1. VWS3Se [P3m1, trigonal]: r²SCAN+D3(BJ) electronic density of states near the Fermi level (within about 0.4 eV) 0.186 states/eV per atom, spin polarization around the Fermi energy -43.88 %, maximum spin magnetic moment on a single atom 1.017 μB
2. FeAu7 [I4/mmm, tetragonal]: BEEF-vdW electronic density of states near the Fermi level (within about 0.4 eV) 0.639 states/eV per atom, maximum spin magnetic moment on a single atom 3.000 μB